ZrSiO4 in I41/amd, vacancy of O, net spin 1 μB at charge +1 and 0 μB at charge 0; DFT-HSE06 (remark: one charge is never the lowest (negative U)); ε(+/0) − E_v: 3.04 eV; E_c − ε(+/0): 3.42 eV
H interstitial in amorphous In-Ga-Zn-O (In:Ga:Zn = 5:1:3); HISS (remark: a learned potential made the glass; the activation energy is too high, to judge by measurements); SD across samples of the long-range migration barrier (from the deepest site), charge +1: 0.21 eV
Fe on Ga's site with added H near the interface of Si3N4 on the polar faces of GaN, 3.2 Å deep in GaN, interface 1, Ga-face (0001) GaN/Si3N4; DFT-HSE06 (remark: one site in one model; its depth differs with its charge; not checked against measurements); E(+1/0) − E_V, with E_V of GaN: 1.18 eV
the reaction CH3C(CH2)CH2* → CH3C(CH)CH2* + H* on Al/Cu-terminated θ-CuAl2(101); RPBE//rev-vdW-DF2 (remark: not checked against measurements; the surface itself rearranges); ΔE_rxn (species adsorbed separately): 0.26 eV
α-cristobalite SiO2(101) with a single-silanol density of 4.9 nm⁻², reaction O-W(NtBu)2(NMe2)* + H → O-W(NtBu)2* + HNMe2 (ligand's removal by a hydrogen atom; following O-H* + W(NtBu)2(NMe2)2 → O-W(NtBu)2(NMe2)* + HNMe2; the grafted W is bonded to one O of the surface), cell area 1.63 nm²; transition-state theory on r²SCAN+rVV10 (remark: not checked against measurements; the products lie above the transition state; the surface has already gained unpaired spins); log10 k for the surface reaction of the adsorbed reactant (k in s⁻¹, 100 °C): 6.4; log10 k for the surface reaction of the adsorbed reactant (k in s⁻¹, 200 °C): 7.8; log10 k for the surface reaction of the adsorbed reactant (k in s⁻¹, 300 °C): 8.8; log10 k for the surface reaction of the adsorbed reactant (k in s⁻¹, 400 °C): 9.4
a 4-atom Mg cluster on monolayer h-BN, unreacted with the surface; rev-vdW-DF2 (remark: the same calculation in r2SCAN+rVV10 missed its lab check; a larger cell may hold a lower, longer shape); flat-lying to heaped or upright conversion energy: -0.37 eV
additional rhodium atom in the amorphous LaAlO3 matrix, E_F − E_VBM = E_g/2; HSE06 on r²SCAN geometries (remark: not checked against measurements; a learned potential made the glass); stable charge state q: 1 e
pre-reaction complex of the gas-phase ligand exchange WH3(O)F + AlH3 → WH4(O) + AlH2F, singlet state; ωB97X-V; tungsten–fluorine distance for the bond that the reaction cleaves: 1.85 Å; Mayer bond order (MBO) of the W–F bond cleaved during the reaction: 1.04; aluminum–hydrogen distance for the bond that the reaction cleaves: 1.75 Å; Mayer bond order (MBO) of the Al–H bond cleaved during the reaction: 0.52; r(W–H) for the bond made in the reaction: 1.97 Å; Mayer bond order of the W–H bond formed in the reaction: 0.37